Computed values

crystal, space group, system, functional, remark, substitution energy [eV]
MgCdZn4O6, P3m1, "Al dopant on a Zn site (site 4 of 4), on 1 of 12 sublattice sites", PBE+D3, doubtful: it includes the strain energy of another functional's geometry, -3.26